DFT results

| Crystal | Space group | System | Theory | Remark | Surface energy [J/m²] |
|---|---|---|---|---|---|
| Cu4Al3(001) | Cmcm | - | DFT-r2SCAN | - | 1.16 |
| Li4Sc3Zr7Co8Cu3Sn6Sb4 | Cm | (401) surface, no spin | DFT-r2SCAN | may be polar | 1.60 |
| Pd3Bi4(20-1) | C2/m | - | DFT-r2SCAN | - | 0.55 |
| ZnBeAlPN4(120) | P21/c | - | DFT-r2SCAN | - | 1.74 |
| Ba3Zr2O6(001) | I4/mmm | - | DFT-r2SCAN | - | 0.52 |
| Ga2HfSe4 | P3m1 | (11-20) surface | DFT-r2SCAN | - | 0.70 |
| Cu4S3(01-18) | R-3m | - | DFT-r2SCAN | - | 0.36 |
| Zn4Sb2Te3(100) | I41/amd | - | r²SCAN+rVV10 | - | 0.49 |
| CdZn3O4 | Pmn21 | (110) surface | DFT-r2SCAN | - | 1.07 |
| Sc5Ge4(100) | Pnma | - | DFT-r2SCAN | - | 1.37 |
| Th2BeGa2Si3(0001) | P63/mmc | - | DFT-r2SCAN | - | 0.43 |
| Pd2TaGa | Fm-3m | (111) surface | DFT-r2SCAN | - | 1.54 |
| Ac3O4 | P-31m | (10-11) surface | DFT-r2SCAN | may be polar | 0.76 |
| KGd2H2S2(10-17) | R-3m | - | DFT-r2SCAN | - | 0.60 |
| Zn2ScTi2NbO10(110) | Pbcm | - | DFT-r2SCAN | - | 0.98 |
| MnP-type CoP(001) | - | - | DFT-r2SCAN | - | 1.27 |
| Pt7Ge | I4mm | (321) surface | DFT-r2SCAN | - | 1.68 |
| La3CoGa2(203) | P4/mmm | - | DFT-r2SCAN | - | 1.04 |
| Nb2Sb3S4(001) | P21/m | - | r²SCAN+D3 | - | 0.27 |
| RbCdBrCl2(100) | P4/mbm | - | r²SCAN+rVV10 | - | 0.30 |
| Zr5Ge3O | P63/mcm | (10-11) surface | DFT-PBEsol | - | 1.94 |
| Ba2ZnUO6(111) | Fm-3m | - | DFT-r2SCAN | - | 0.83 |
| MgTi3CN3(100) | Pm-3m | - | DFT-r2SCAN | - | 1.47 |
| Lu2Mg2Ga2HfGeO12(010) | Ibca | - | DFT-r2SCAN | may be polar | 1.54 |
| ZrNbGaGe3(111) | C2 | - | DFT-r2SCAN | - | 1.50 |
| Ta2WRe4Al(116) | I4/mmm | - | DFT-r2SCAN | - | 3.48 |
| TiTa3Si2(112) | F222 | - | DFT-r2SCAN | - | 2.78 |
| CaCdBe2F8(310) | I-4m2 | - | DFT-r2SCAN | - | 0.55 |
| KPtGa4Ge2(012) | Pmm2 | - | r²SCAN+rVV10 | - | 0.86 |
| Bi3SbTe2(11-1) | C2/c | - | r²SCAN+rVV10 | - | 0.31 |
| Re2OsGeAs6(110) | I4/mmm | - | r²SCAN+rVV10 | - | 1.20 |
| CaMn2P2(10-10) | P-3m1 | - | DFT-r2SCAN | - | 1.30 |